First-principles data

ScAlF6 [R-3], temperature: 300; hybrid DFT (HSE06); lattice thermal conductivity in its best direction at 300 K by the Boltzmann equation in HSE06: 5.85 W/(m K); mean lattice thermal conductivity with one isotope of each element at 300 K by the Boltzmann equation in HSE06: 5.74 W/(m K); share of the heat-carrying phonons' scattering that is by four-phonon collisions at 300 K by the Boltzmann equation in HSE06: 22.2 %; free path beyond which half of the heat is carried at 300 K by the Boltzmann equation in HSE06: 4.4 nm; lattice thermal conductivity along a at 300 K by the Boltzmann equation in HSE06: 5.69 W/(m K); lattice thermal conductivity along b at 300 K by the Boltzmann equation in HSE06: 5.69 W/(m K)
triclinic Mg8Ni3Mn2O13 [No. 1], temperature: 300; hybrid DFT (HSE06) (remark: without scattering by spins); lattice thermal conductivity in its best direction at 300 K by the Boltzmann equation in HSE06: 12.16 W/(m K); mean lattice thermal conductivity with one isotope of each element at 300 K by the Boltzmann equation in HSE06: 11.83 W/(m K); lattice thermal conductivity along a at 300 K by the Boltzmann equation in HSE06: 12.10 W/(m K); lattice thermal conductivity along b at 300 K by the Boltzmann equation in HSE06: 11.29 W/(m K); lattice thermal conductivity along c at 300 K by the Boltzmann equation in HSE06: 11.48 W/(m K)
CaTiTa3V2Co2Ru4Sb7 [R3m], temperature: 300, grain: 100; hybrid DFT (HSE06); lattice thermal conductivity in its best direction at 300 K by the Boltzmann equation in HSE06: 9.50 W/(m K); mean lattice thermal conductivity with one isotope of each element at 300 K by the Boltzmann equation in HSE06: 7.34 W/(m K); share of the heat-carrying phonons' scattering that is by four-phonon collisions at 300 K by the Boltzmann equation in HSE06: 3.4 %; free path beyond which half of the heat is carried at 300 K by the Boltzmann equation in HSE06: 49.8 nm; lattice thermal conductivity along a at 300 K by the Boltzmann equation in HSE06: 9.50 W/(m K); lattice thermal conductivity along b at 300 K by the Boltzmann equation in HSE06: 9.50 W/(m K)
rhombohedral manganese(II) carbodiimide (MnCN2) [No. 166], temperature: 300; hybrid DFT (HSE06) (remark: without scattering by spins); lattice thermal conductivity in its best direction at 300 K by the Boltzmann equation in HSE06: 9.86 W/(m K); mean lattice thermal conductivity with one isotope of each element at 300 K by the Boltzmann equation in HSE06: 7.93 W/(m K); lattice thermal conductivity along a at 300 K by the Boltzmann equation in HSE06: 6.96 W/(m K); lattice thermal conductivity along b at 300 K by the Boltzmann equation in HSE06: 6.96 W/(m K); lattice thermal conductivity along c at 300 K by the Boltzmann equation in HSE06: 9.86 W/(m K)
calcite-type GaBO3 [R-3c], temperature: 300; hybrid DFT (HSE06); lattice thermal conductivity in its best direction at 300 K by the Boltzmann equation in HSE06: 15.85 W/(m K); mean lattice thermal conductivity with one isotope of each element at 300 K by the Boltzmann equation in HSE06: 15.93 W/(m K); share of the heat-carrying phonons' scattering that is by four-phonon collisions at 300 K by the Boltzmann equation in HSE06: 3.1 %; free path beyond which half of the heat is carried at 300 K by the Boltzmann equation in HSE06: 34.4 nm; lattice thermal conductivity along a at 300 K by the Boltzmann equation in HSE06: 15.52 W/(m K); lattice thermal conductivity along b at 300 K by the Boltzmann equation in HSE06: 15.52 W/(m K)
wurtzite AlAs [P63mc], temperature: 300; hybrid DFT (HSE06); lattice thermal conductivity in its best direction at 300 K by the Boltzmann equation in HSE06: 81.20 W/(m K); mean lattice thermal conductivity with one isotope of each element at 300 K by the Boltzmann equation in HSE06: 80.66 W/(m K); share of the heat-carrying phonons' scattering that is by four-phonon collisions at 300 K by the Boltzmann equation in HSE06: 18.6 %; free path beyond which half of the heat is carried at 300 K by the Boltzmann equation in HSE06: 317.1 nm; lattice thermal conductivity along a at 300 K by the Boltzmann equation in HSE06: 81.20 W/(m K); lattice thermal conductivity along b at 300 K by the Boltzmann equation in HSE06: 81.20 W/(m K); vs observed: AlAs (F-43m): thermal conductivity = 0.8 W/(cm K) (300 K)
AlSbO4 [Cmmm], temperature: 300; hybrid DFT (HSE06); lattice thermal conductivity in its best direction at 300 K by the Boltzmann equation in HSE06: 58.49 W/(m K); mean lattice thermal conductivity with one isotope of each element at 300 K by the Boltzmann equation in HSE06: 44.70 W/(m K); share of the heat-carrying phonons' scattering that is by four-phonon collisions at 300 K by the Boltzmann equation in HSE06: 2.6 %; free path beyond which half of the heat is carried at 300 K by the Boltzmann equation in HSE06: 72.6 nm; lattice thermal conductivity along a at 300 K by the Boltzmann equation in HSE06: 47.34 W/(m K); lattice thermal conductivity along b at 300 K by the Boltzmann equation in HSE06: 26.90 W/(m K)
orthorhombic hafnium(IV) oxide (HfO2) [No. 60], temperature: 300, grain: 20; hybrid DFT (HSE06); lattice thermal conductivity in its best direction at 300 K by the Boltzmann equation in HSE06: 16.30 W/(m K); mean lattice thermal conductivity with one isotope of each element at 300 K by the Boltzmann equation in HSE06: 14.45 W/(m K); share of the heat-carrying phonons' scattering that is by four-phonon collisions at 300 K by the Boltzmann equation in HSE06: 3.0 %; free path beyond which half of the heat is carried at 300 K by the Boltzmann equation in HSE06: 48.0 nm; lattice thermal conductivity along a at 300 K by the Boltzmann equation in HSE06: 16.03 W/(m K); lattice thermal conductivity along b at 300 K by the Boltzmann equation in HSE06: 10.75 W/(m K); vs observed: HfO2 (phase not stated): thermal conductivity = 1.73 W/(m K) (ceramic)
triclinic Fe3Al2Si3 [No. 2]; hybrid DFT (HSE06); lattice thermal conductivity in its best direction at 300 K by the Boltzmann equation in HSE06: 15.08 W/(m K)
EuTa2O6 [Pnma], temperature: 300; hybrid DFT (HSE06) (remark: without scattering by spins); lattice thermal conductivity in its best direction at 300 K by the Boltzmann equation in HSE06: 8.24 W/(m K); mean lattice thermal conductivity with one isotope of each element at 300 K by the Boltzmann equation in HSE06: 5.07 W/(m K); lattice thermal conductivity along a at 300 K by the Boltzmann equation in HSE06: 3.29 W/(m K); lattice thermal conductivity along b at 300 K by the Boltzmann equation in HSE06: 8.24 W/(m K); lattice thermal conductivity along c at 300 K by the Boltzmann equation in HSE06: 3.40 W/(m K)
tetragonal SnGe5Si4 [No. 82], temperature: 300; hybrid DFT (HSE06); lattice thermal conductivity in its best direction at 300 K by the Boltzmann equation in HSE06: 40.00 W/(m K); mean lattice thermal conductivity with one isotope of each element at 300 K by the Boltzmann equation in HSE06: 46.94 W/(m K); share of the heat-carrying phonons' scattering that is by four-phonon collisions at 300 K by the Boltzmann equation in HSE06: 7.4 %; free path beyond which half of the heat is carried at 300 K by the Boltzmann equation in HSE06: 674.2 nm; lattice thermal conductivity along a at 300 K by the Boltzmann equation in HSE06: 40.00 W/(m K); lattice thermal conductivity along b at 300 K by the Boltzmann equation in HSE06: 40.00 W/(m K)
cubic VFeCoBe [No. 216], temperature: 300; hybrid DFT (HSE06); lattice thermal conductivity in its best direction at 300 K by the Boltzmann equation in HSE06: 83.17 W/(m K); mean lattice thermal conductivity with one isotope of each element at 300 K by the Boltzmann equation in HSE06: 84.55 W/(m K); share of the heat-carrying phonons' scattering that is by four-phonon collisions at 300 K by the Boltzmann equation in HSE06: 3.0 %; free path beyond which half of the heat is carried at 300 K by the Boltzmann equation in HSE06: 114.1 nm; lattice thermal conductivity along a at 300 K by the Boltzmann equation in HSE06: 83.17 W/(m K); lattice thermal conductivity along b at 300 K by the Boltzmann equation in HSE06: 83.17 W/(m K)
LiVRuGe [F-43m], temperature: 300; hybrid DFT (HSE06); lattice thermal conductivity in its best direction at 300 K by the Boltzmann equation in HSE06: 27.10 W/(m K); mean lattice thermal conductivity with one isotope of each element at 300 K by the Boltzmann equation in HSE06: 30.37 W/(m K); share of the heat-carrying phonons' scattering that is by four-phonon collisions at 300 K by the Boltzmann equation in HSE06: 4.9 %; free path beyond which half of the heat is carried at 300 K by the Boltzmann equation in HSE06: 55.9 nm; lattice thermal conductivity along a at 300 K by the Boltzmann equation in HSE06: 27.10 W/(m K); lattice thermal conductivity along b at 300 K by the Boltzmann equation in HSE06: 27.10 W/(m K)
rhombohedral TmCuZnS3 [No. 160], temperature: 300; hybrid DFT (HSE06); lattice thermal conductivity in its best direction at 300 K by the Boltzmann equation in HSE06: 4.89 W/(m K); mean lattice thermal conductivity with one isotope of each element at 300 K by the Boltzmann equation in HSE06: 4.37 W/(m K); share of the heat-carrying phonons' scattering that is by four-phonon collisions at 300 K by the Boltzmann equation in HSE06: 20.8 %; free path beyond which half of the heat is carried at 300 K by the Boltzmann equation in HSE06: 73.4 nm; lattice thermal conductivity along a at 300 K by the Boltzmann equation in HSE06: 4.89 W/(m K); lattice thermal conductivity along b at 300 K by the Boltzmann equation in HSE06: 4.89 W/(m K)
orthorhombic BaMgPt2O6 [No. 20]; hybrid DFT (HSE06); lattice thermal conductivity in its best direction at 300 K by the Boltzmann equation in HSE06: 18.37 W/(m K)
trigonal ZnGa2ON2 [No. 156], temperature: 300, grain: 20; hybrid DFT (HSE06); lattice thermal conductivity in its best direction at 300 K by the Boltzmann equation in HSE06: 63.63 W/(m K); mean lattice thermal conductivity with one isotope of each element at 300 K by the Boltzmann equation in HSE06: 63.72 W/(m K); share of the heat-carrying phonons' scattering that is by four-phonon collisions at 300 K by the Boltzmann equation in HSE06: 4.8 %; free path beyond which half of the heat is carried at 300 K by the Boltzmann equation in HSE06: 202.3 nm; lattice thermal conductivity along a at 300 K by the Boltzmann equation in HSE06: 63.63 W/(m K); lattice thermal conductivity along b at 300 K by the Boltzmann equation in HSE06: 63.63 W/(m K)
zinc-blende GeSi, temperature: 300; hybrid DFT (HSE06); lattice thermal conductivity in its best direction at 300 K by the Boltzmann equation in HSE06: 135.99 W/(m K); mean lattice thermal conductivity with one isotope of each element at 300 K by the Boltzmann equation in HSE06: 203.80 W/(m K); share of the heat-carrying phonons' scattering that is by four-phonon collisions at 300 K by the Boltzmann equation in HSE06: 11.0 %; free path beyond which half of the heat is carried at 300 K by the Boltzmann equation in HSE06: 895.7 nm; lattice thermal conductivity along a at 300 K by the Boltzmann equation in HSE06: 135.99 W/(m K); lattice thermal conductivity along b at 300 K by the Boltzmann equation in HSE06: 135.99 W/(m K)
tetragonal SnGe2Si [No. 122]; hybrid DFT (HSE06); lattice thermal conductivity in its best direction at 300 K by the Boltzmann equation in HSE06: 31.46 W/(m K)
hexagonal NaGaSnP2 [No. 186], temperature: 300; hybrid DFT (HSE06); lattice thermal conductivity in its best direction at 300 K by the Boltzmann equation in HSE06: 6.00 W/(m K); mean lattice thermal conductivity with one isotope of each element at 300 K by the Boltzmann equation in HSE06: 4.57 W/(m K); share of the heat-carrying phonons' scattering that is by four-phonon collisions at 300 K by the Boltzmann equation in HSE06: 17.3 %; free path beyond which half of the heat is carried at 300 K by the Boltzmann equation in HSE06: 24.8 nm; lattice thermal conductivity along a at 300 K by the Boltzmann equation in HSE06: 6.00 W/(m K); lattice thermal conductivity along b at 300 K by the Boltzmann equation in HSE06: 6.00 W/(m K)
trigonal LaCeCuO4 [No. 156], temperature: 300, grain: 50; hybrid DFT (HSE06); lattice thermal conductivity in its best direction at 300 K by the Boltzmann equation in HSE06: 5.43 W/(m K); mean lattice thermal conductivity with one isotope of each element at 300 K by the Boltzmann equation in HSE06: 5.33 W/(m K); share of the heat-carrying phonons' scattering that is by four-phonon collisions at 300 K by the Boltzmann equation in HSE06: 5.5 %; free path beyond which half of the heat is carried at 300 K by the Boltzmann equation in HSE06: 45.0 nm; lattice thermal conductivity along a at 300 K by the Boltzmann equation in HSE06: 5.43 W/(m K); lattice thermal conductivity along b at 300 K by the Boltzmann equation in HSE06: 5.43 W/(m K)
RhSbO4 [I41md], temperature: 300; hybrid DFT (HSE06); lattice thermal conductivity in its best direction at 300 K by the Boltzmann equation in HSE06: 58.99 W/(m K); mean lattice thermal conductivity with one isotope of each element at 300 K by the Boltzmann equation in HSE06: 43.30 W/(m K); share of the heat-carrying phonons' scattering that is by four-phonon collisions at 300 K by the Boltzmann equation in HSE06: 8.8 %; free path beyond which half of the heat is carried at 300 K by the Boltzmann equation in HSE06: 96.9 nm; lattice thermal conductivity along a at 300 K by the Boltzmann equation in HSE06: 34.88 W/(m K); lattice thermal conductivity along b at 300 K by the Boltzmann equation in HSE06: 34.88 W/(m K)
rhombohedral GaAlF6 [No. 155]; hybrid DFT (HSE06); lattice thermal conductivity in its best direction at 300 K by the Boltzmann equation in HSE06: 7.20 W/(m K)
rhombohedral MgNi3O7 [No. 148], temperature: 300; hybrid DFT (HSE06); lattice thermal conductivity in its best direction at 300 K by the Boltzmann equation in HSE06: 62.89 W/(m K); mean lattice thermal conductivity with one isotope of each element at 300 K by the Boltzmann equation in HSE06: 46.59 W/(m K); share of the heat-carrying phonons' scattering that is by four-phonon collisions at 300 K by the Boltzmann equation in HSE06: 2.9 %; free path beyond which half of the heat is carried at 300 K by the Boltzmann equation in HSE06: 197.9 nm; lattice thermal conductivity along a at 300 K by the Boltzmann equation in HSE06: 62.89 W/(m K); lattice thermal conductivity along b at 300 K by the Boltzmann equation in HSE06: 62.89 W/(m K)
hexagonal barium nickel trioxide (BaNiO3) [No. 185], temperature: 300; hybrid DFT (HSE06); lattice thermal conductivity in its best direction at 300 K by the Boltzmann equation in HSE06: 35.34 W/(m K); mean lattice thermal conductivity with one isotope of each element at 300 K by the Boltzmann equation in HSE06: 15.94 W/(m K); share of the heat-carrying phonons' scattering that is by four-phonon collisions at 300 K by the Boltzmann equation in HSE06: 7.9 %; free path beyond which half of the heat is carried at 300 K by the Boltzmann equation in HSE06: 16.9 nm; lattice thermal conductivity along c at 300 K by the Boltzmann equation in HSE06: 35.34 W/(m K)